{"formula": "one adsorbed Rh atom on an Hf(0001) substrate", "xc": "r2SCAN+rVV10", "remark": "this method missed its lab check on barriers; the slab's magnetism may be an artefact", "minimum activation energy for surface diffusion by hopping [eV]": 0.304}
{"formula": "second transition state in the aqueous cleavage of the Si-C bond of Si(OH)-CH2 at a corner of the cage Si4(CH2)6, whose other corners bear H (a cluster model of SiC) by OH⁻", "case": "3 further explicit waters, etchant at 1 mol/L, associative path; at this point: Si-C breaks and H transfer", "xc": "ωB97M-V/SMD//B3LYP-D4", "Wiberg bond index of the Si–C bond to the leaving group": 0.18, "IAO charge on the central Si atom [e]": 1.65, "IAO atomic charge on the departing C atom [e]": -1.22}
{"formula": "pristine (10-10) facet of AlN", "case": "reaction PH3(g) → PH2* + H* (dissociative adsorption; PH2 goes to the Al atom and H to the N atom) at two bonded surface atoms (bare Al and bare N), simulation cell of area 1.23 nm²", "xc": "transition-state theory on r2SCAN+rVV10", "remark": "this method missed its lab check on barriers", "lg(r/s⁻¹) per vacant site for reaction from the gas phase at 1100 °C and 1 Torr": 3.8, "lg(r/s⁻¹) per vacant site for reaction from the gas phase at 1350 °C and 1 Torr": 3.8, "lg(r/s⁻¹) per vacant site for reaction from the gas phase at 1600 °C and 1 Torr": 3.7, "log_10 k(1100 °C) for barrier crossing by the adsorbed reactant (k in s⁻¹)": 10.2, "log_10 k(1350 °C) for barrier crossing by the adsorbed reactant (k in s⁻¹)": 10.7, "log_10 k(1600 °C) for barrier crossing by the adsorbed reactant (k in s⁻¹)": 11.0}
{"formula": "cubic diamond (carbon)", "case": "O_C–Mg_C pair, charge 0, spin 1, about Cs symmetry, nucleus: C with 4 C at 1.53 to 1.55 Å, 6.61 Å from the atom with the most spin", "xc": "HSE06", "remark": "the ground state is unsure", "carbon-13 contact hyperfine coupling [MHz]": 12.1, "axial component b of the carbon-13 hyperfine tensor (A∥ = a + 2b) [MHz]": 2.20, "integrated spin magnetization in the atom's Voronoi volume [electrons]": 0.033, "spin-up minus spin-down s occupation in the atom's PAW sphere [electrons]": 0.004, "spin-up minus spin-down p occupation in the atom's PAW sphere [electrons]": 0.022}
{"formula": "hydroxylated m-HfO2(-111) slab with 2.3 singly coordinated and 2.3 bridge-bonded OH groups per nm² of surface", "case": "B atom (bonded to 3 C, and to O of the surface) of intact adsorbed BMe3, coverage = 0.76/nm2", "xc": "PBEsol ΔSCF on r2SCAN+rVV10 geometries", "remark": "not checked against measurements", "core-level B 1s binding-energy shift (relative to B bonded to 3 C in gaseous BMe3) [eV]": -2.40}
{"formula": "amorphous In-Ga-Zn oxide (In:Ga:Zn = 4:1:1)", "case": "O atom (bonded to 1 In and 3 Zn; 2.76 Å from the defect) at an O vacancy (charge 0; the missing O was bonded to 3 In and 2 Zn; nearest metals In at 1.5 Å, In at 2.3 Å, In at 2.4 Å, Zn at 2.4 Å and Zn at 2.5 Å)", "xc": "r2SCAN", "remark": "not checked against measurements; a learned potential made the glass; with the core hole its sign may differ", "O 1s XPS binding energy shift (initial-state approximation) referenced to the mean of all O sites in the defect-free film [eV]": 0.05, "initial-state O 1s core-level binding energy shift relative to the same atom in the defect-free structure [eV]": 0.29}
{"formula": "zinc-blende gallium arsenide", "sg": "F-43m, No. 216", "case": "point defect Ti_Ga, charge 0, spin 1/2, about D2d symmetry, nucleus: Ti with 4 As at 2.51 to 2.52 Å, part of the defect and with the most spin", "xc": "DD-PBE0 on HSE06 geometries", "remark": "transition-metal guests' couplings missed their lab check; the orbital term is left out, and may be large", "⁴⁷Ti anisotropic hyperfine coupling b (A∥ = a + 2b) [MHz]": 12.8}
{"formula": "Mo atom dissolved interstitially in amorphous Zr2Al2O7", "case": "+3 charge state, Fermi level at the middle of the gap, averaged over supercells using the most stable site in each", "xc": "PBEsol on r2SCAN geometries", "remark": "not checked against measurements; a learned potential made the glass", "solution energy with bulk molybdenum as the reference state [eV]": 0.92}